α-cristobalite SiO₂(101) slab with single (Q3) silanols at a coverage of 4.9 nm⁻², C atom (in C10H11HfO; bonded to H, 2 C and Hf; one of 10 alike) of the adsorbed product of the step O-Hf(C5H5)2Cl* + H2O → O-Hf(C5H5)2(OH)* + HCl (earlier: HfCp2Cl2 binds at O-H and loses Cl as HCl), areal coverage of 0.61 per square nanometer
functional: r2SCAN ΔSCF on r2SCAN+rVV10 geometries
remark: not checked against measurements; the product may have lower forms
core-level C 1s binding-energy shift (relative to C bonded to H, 2 C and Hf in gaseous HfCp2Cl2): -0.19 eV

hydroxylated m-HfO₂(001) at a bridging OH coverage of 7.6 nm⁻², C atom (in C9H21O3Ti; bonded to 3 H and C; one of 6 alike) of the adsorbed product of the step O-H* + Ti(OiPr)4 → O-Ti(OiPr)3* + iPrOH, areal coverage of 0.95 per square nanometer
functional: r2SCAN ΔSCF on r2SCAN+rVV10 geometries
remark: not checked against measurements; the product may have lower forms
core-level C 1s binding-energy shift (relative to C bonded to 3 H and C in gaseous Ti(OiPr)4): -0.35 eV
initial-state part of the C 1s shift (relative to C bonded to 3 H and C in gaseous Ti(OiPr)4): 0.59 eV
final-state (screening) part of the C 1s shift (relative to C bonded to 3 H and C in gaseous Ti(OiPr)4): -0.94 eV